DFT results

formula & symmetry & functional & volume per atom [Å³/atom] \\
\hline
cubic Ni2BeSi & Fm-3m & PBE & 10 \\